DFT results

β-Si<sub>3</sub>N<sub>4</sub>(0001) surface terminated with 6.0 NH<sub>2</sub> and 6.0 NH per nm², band of the symmetric N-H stretch of hydrogen-bonded NH2 bonded to Si (the lower in wavenumber of 2 such; 2 modes per cell) at the reacting site after the step N-MoF5* + N2H4 → N-MoF4(NHNH2)* + HF (earlier: MoF6 binds at N-H and loses F as HF; one surface proton had also moved), 1.5 nm² cell | r2SCAN+rVV10 (remark: such values missed their lab check in r2SCAN+rVV10; the product may have lower forms; rough for a hydrogen-bonded group) | anharmonic wavenumber (Morse estimate): 3307 cm-1
amorphous SiO<sub>2</sub> surface model (OH coverage = 4.1 nm⁻²), band of the O-H stretch of hydrogen-bonded OH bonded to Si (the 2nd highest in wavenumber of 3 such; one mode per cell) at the reacting site before the step O-H* + O-SiMe2(NMe2)* → (O)2SiMe2* + HNMe2 (earlier: SiMe2(NMe2)2 binds at O-H and loses NMe2 as HNMe2), 1.5 nm² cell | r2SCAN+rVV10 (remark: such values missed their lab check in r2SCAN+rVV10; one small patch, and a learned potential made the glass; rough for a hydrogen-bonded group) | anharmonic wavenumber (Morse estimate): 3205 cm-1